Simulation summary

Formula & Symmetry & Theory & Result \\
\hline
C6N4 & P-43m & PET-OMat-S+D3(BJ) (machine-learned potential) & elastic Debye temperature θ$_{D}$ 1712 K \\
In$_{5}$AlN$_{3}$As$_{3}$ & P3m1 & GGA-PBEsol & E$_{f}$ -0.02 eV per atom \\